Calculations on a 2D form of hexagonal WTe2 in P-6m2 (thickness of 3 layers) with TASK yield a hole mass (harmonic mean over directions) of 0.370 m_e. Calculations on a (110) slab of MnFeAl2 (t ≈ 8 Å, outermost Al atoms replaced with In) with DFT-PBEsol yield a mean distance to the nearest neighbour of 2.543 Å, a height between the outermost atoms of 7.606 Å and a distance from a replaced site to the nearest atom of the rest of the film of 2.663 Å.